{"formula": "a-AlBOx (Al:B = 51:49)", "xc": "r2SCAN+rVV10", "remark": "a learned potential made the glass", "harmonic lattice specific heat CV at 100 K [J g⁻¹ K⁻¹]": 0.273, "harmonic lattice specific heat CV at 150 K [J g⁻¹ K⁻¹]": 0.443, "harmonic lattice specific heat CV at 200 K [J g⁻¹ K⁻¹]": 0.594, "harmonic lattice specific heat CV at 250 K [J g⁻¹ K⁻¹]": 0.724, "harmonic lattice specific heat CV at 300 K [J g⁻¹ K⁻¹]": 0.832, "harmonic lattice specific heat CV at 400 K [J g⁻¹ K⁻¹]": 0.997}
{"formula": "a-Ge₀.₅S₀.₃Sb₀.₁₃Si₀.₀₇", "xc": "r2SCAN+rVV10", "remark": "a learned potential made the glass", "harmonic lattice specific heat CV at 100 K [J g⁻¹ K⁻¹]": 0.228, "harmonic lattice specific heat CV at 150 K [J g⁻¹ K⁻¹]": 0.289, "harmonic lattice specific heat CV at 200 K [J g⁻¹ K⁻¹]": 0.323, "harmonic lattice specific heat CV at 250 K [J g⁻¹ K⁻¹]": 0.343, "harmonic lattice specific heat CV at 300 K [J g⁻¹ K⁻¹]": 0.356, "harmonic lattice specific heat CV at 400 K [J g⁻¹ K⁻¹]": 0.370}
{"formula": "amorphous zirconium yttrium oxynitride (Zr₀.₈₈Y₀.₁₂O₁.₃₄N₀.₄)", "xc": "r2SCAN+rVV10", "remark": "a learned potential made the glass", "harmonic lattice specific heat CV at 100 K [J g⁻¹ K⁻¹]": 0.172, "harmonic lattice specific heat CV at 150 K [J g⁻¹ K⁻¹]": 0.271, "harmonic lattice specific heat CV at 200 K [J g⁻¹ K⁻¹]": 0.347, "harmonic lattice specific heat CV at 250 K [J g⁻¹ K⁻¹]": 0.402, "harmonic lattice specific heat CV at 300 K [J g⁻¹ K⁻¹]": 0.442, "harmonic lattice specific heat CV at 400 K [J g⁻¹ K⁻¹]": 0.492}
{"formula": "a-Te₀.₃₉Se₀.₃₇Sb₀.₂₄", "xc": "r2SCAN+rVV10", "remark": "a learned potential made the glass", "harmonic lattice specific heat CV at 100 K [J g⁻¹ K⁻¹]": 0.187, "harmonic lattice specific heat CV at 150 K [J g⁻¹ K⁻¹]": 0.208, "harmonic lattice specific heat CV at 200 K [J g⁻¹ K⁻¹]": 0.217, "harmonic lattice specific heat CV at 250 K [J g⁻¹ K⁻¹]": 0.222, "harmonic lattice specific heat CV at 300 K [J g⁻¹ K⁻¹]": 0.224, "harmonic lattice specific heat CV at 400 K [J g⁻¹ K⁻¹]": 0.227}
{"formula": "Co₀.₄₈Fe₀.₃P₀.₂₂ metallic glass", "xc": "DFT (r2SCAN)", "remark": "a learned potential made the glass", "harmonic lattice specific heat CV at 500 K [J g⁻¹ K⁻¹]": 0.462, "harmonic lattice specific heat CV at 600 K [J g⁻¹ K⁻¹]": 0.468}
{"formula": "a-Hf₀.₅₂Ba₀.₃₂Al₀.₁₆Ox", "xc": "r2SCAN+rVV10", "remark": "a learned potential made the glass", "harmonic lattice specific heat CV at 100 K [J g⁻¹ K⁻¹]": 0.144, "harmonic lattice specific heat CV at 150 K [J g⁻¹ K⁻¹]": 0.201, "harmonic lattice specific heat CV at 200 K [J g⁻¹ K⁻¹]": 0.245, "harmonic lattice specific heat CV at 250 K [J g⁻¹ K⁻¹]": 0.277, "harmonic lattice specific heat CV at 300 K [J g⁻¹ K⁻¹]": 0.301, "harmonic lattice specific heat CV at 400 K [J g⁻¹ K⁻¹]": 0.332}
{"formula": "amorphous Ge43Si24Se33", "xc": "r2SCAN+rVV10", "remark": "a learned potential made the glass", "harmonic lattice specific heat CV at 100 K [J g⁻¹ K⁻¹]": 0.226, "harmonic lattice specific heat CV at 150 K [J g⁻¹ K⁻¹]": 0.286, "harmonic lattice specific heat CV at 200 K [J g⁻¹ K⁻¹]": 0.321, "harmonic lattice specific heat CV at 250 K [J g⁻¹ K⁻¹]": 0.341, "harmonic lattice specific heat CV at 300 K [J g⁻¹ K⁻¹]": 0.354, "harmonic lattice specific heat CV at 400 K [J g⁻¹ K⁻¹]": 0.369}
{"formula": "amorphous Al51Mg49 oxide", "xc": "r2SCAN+rVV10", "remark": "a learned potential made the glass", "harmonic lattice specific heat CV at 100 K [J g⁻¹ K⁻¹]": 0.257, "harmonic lattice specific heat CV at 150 K [J g⁻¹ K⁻¹]": 0.447, "harmonic lattice specific heat CV at 200 K [J g⁻¹ K⁻¹]": 0.610, "harmonic lattice specific heat CV at 250 K [J g⁻¹ K⁻¹]": 0.739, "harmonic lattice specific heat CV at 300 K [J g⁻¹ K⁻¹]": 0.838, "harmonic lattice specific heat CV at 400 K [J g⁻¹ K⁻¹]": 0.971}
{"formula": "amorphous Al52Ta18Ti17Si13 oxide", "xc": "r2SCAN+rVV10", "remark": "a learned potential made the glass", "harmonic lattice specific heat CV at 500 K [J g⁻¹ K⁻¹]": 0.678, "harmonic lattice specific heat CV at 600 K [J g⁻¹ K⁻¹]": 0.712}
{"formula": "a-Sn₀.₇₁Ga₀.₁₆Mg₀.₁₃Ox", "xc": "r2SCAN+rVV10", "remark": "a learned potential made the glass", "harmonic lattice specific heat CV at 500 K [J g⁻¹ K⁻¹]": 0.486, "harmonic lattice specific heat CV at 600 K [J g⁻¹ K⁻¹]": 0.503}
{"formula": "amorphous silicon boron calcium oxynitride (Si₀.₈₉B₀.₀₆Ca₀.₀₅O₀.₄₅₉N₀.₉₇₄)", "xc": "r2SCAN+rVV10", "remark": "a learned potential made the glass", "harmonic lattice specific heat CV at 500 K [J g⁻¹ K⁻¹]": 0.962, "harmonic lattice specific heat CV at 600 K [J g⁻¹ K⁻¹]": 1.03}
{"formula": "a-HfSiOx (Hf:Si = 72:28)", "xc": "r2SCAN+rVV10", "remark": "a learned potential made the glass", "harmonic lattice specific heat CV at 100 K [J g⁻¹ K⁻¹]": 0.129, "harmonic lattice specific heat CV at 150 K [J g⁻¹ K⁻¹]": 0.193, "harmonic lattice specific heat CV at 200 K [J g⁻¹ K⁻¹]": 0.244, "harmonic lattice specific heat CV at 250 K [J g⁻¹ K⁻¹]": 0.284, "harmonic lattice specific heat CV at 300 K [J g⁻¹ K⁻¹]": 0.315, "harmonic lattice specific heat CV at 400 K [J g⁻¹ K⁻¹]": 0.357}
{"formula": "amorphous B68Y17Si15 oxide", "xc": "r2SCAN+rVV10", "remark": "a learned potential made the glass", "harmonic lattice specific heat CV at 500 K [J g⁻¹ K⁻¹]": 0.927, "harmonic lattice specific heat CV at 600 K [J g⁻¹ K⁻¹]": 0.996}
{"formula": "amorphous silicon-selenium (40 at.% Si and 60 at.% Se)", "xc": "r2SCAN+rVV10", "remark": "a learned potential made the glass", "harmonic lattice specific heat CV at 500 K [J g⁻¹ K⁻¹]": 0.405, "harmonic lattice specific heat CV at 600 K [J g⁻¹ K⁻¹]": 0.411}
{"formula": "amorphous Co64P22Nb14", "xc": "DFT (r2SCAN)", "remark": "a learned potential made the glass", "harmonic lattice specific heat CV at 100 K [J g⁻¹ K⁻¹]": 0.216, "harmonic lattice specific heat CV at 150 K [J g⁻¹ K⁻¹]": 0.299, "harmonic lattice specific heat CV at 200 K [J g⁻¹ K⁻¹]": 0.345, "harmonic lattice specific heat CV at 250 K [J g⁻¹ K⁻¹]": 0.372, "harmonic lattice specific heat CV at 300 K [J g⁻¹ K⁻¹]": 0.389, "harmonic lattice specific heat CV at 400 K [J g⁻¹ K⁻¹]": 0.407}
{"formula": "amorphous aluminum magnesium silicon zirconium oxynitride (Al₀.₃Mg₀.₂₈Si₀.₂₇Zr₀.₁₅O₀.₆₂₈N₀.₆₂₈)", "xc": "r2SCAN+rVV10", "remark": "a learned potential made the glass", "harmonic lattice specific heat CV at 100 K [J g⁻¹ K⁻¹]": 0.211, "harmonic lattice specific heat CV at 150 K [J g⁻¹ K⁻¹]": 0.359, "harmonic lattice specific heat CV at 200 K [J g⁻¹ K⁻¹]": 0.486, "harmonic lattice specific heat CV at 250 K [J g⁻¹ K⁻¹]": 0.590, "harmonic lattice specific heat CV at 300 K [J g⁻¹ K⁻¹]": 0.671, "harmonic lattice specific heat CV at 400 K [J g⁻¹ K⁻¹]": 0.784}